{"formula": "rhombohedral Au7B", "sg": "R-3, no. 148", "case": "non-spin-polarized", "xc": "r²SCAN", "mass per unit volume [g/cc]": 17.41, "cohesive energy of the solid [eV/atom]": 3.57, "DOS at EF [per eV per atom]": 0.226}